According to CCSD(T)//ωB97X-D3(BJ), the gas-phase dissociation AlMe(iPr) → AlMe + iPr (remark: not checked against measurements) has a bond cleavage energy at 0 K of 1.40 eV.
According to scalar-relativistic CCSD(T), a pair of neutral La and Tl atoms in vacuum (lowest electronic state found, classical scattering by the repulsive part of the potential, by centre-of-mass energy) (remark: not checked against measurements) has an elastic momentum-transfer cross section Qm at 100 eV of 6.29 Å² and an elastic momentum-transfer cross section Qm at 300 eV of 4.03 Å².
According to B3LYP-D4/C-PCM, the fourth transition state in the aqueous cleavage of the Si-O bond of SiF-O at a corner of the cage Si4O6, whose other corners bear H (a cluster model of SiO2) by acid hydrolysis with H3O⁺ (3 further explicit waters, etchant at 1 mol/L, associative path; at this point: Si-O breaks) has a silicon–oxygen separation along the bond to the leaving group of 2.476 Å and an absolute value of the imaginary frequency of 76 1/cm.
At the r²SCAN molecular dynamics level, the recoil ejection of Cl from the surface of Cu(100), with half a layer of Cl in fourfold hollows (c(2×2)) (kick along the outward normal to the Cl atom, which has 4 Cl-Cu bonds to the surface and is outermost, 1.01 nm² cell at 0 K, one trajectory after a recoil of 3.755 eV) (remark: the fragment may still share charge with the slab where its flight was stopped) shows a largest force drawing Cl back toward the surface of 1.70 eV/Å, an outward z-displacement of Cl at max. force of 0.67 Å, an ejection angle from the surface normal as the Cl clears the surface of 0 °, a lateral translational energy of Cl upon detachment from the surface of 0.00 eV, a kinetic energy Ek of the slab as the chlorine atom comes free of the surface of 0.10 eV and a displacement of the most displaced slab atom as the chlorine atom clears the surface of 0.15 Å.